We ran DFT (PBEsol) on Ge2 Ni2 Pd1 Pt1 in P21/m, no. 11 (2 + 2 superlattice) and found that its formation energy is -0.47 eV/atom.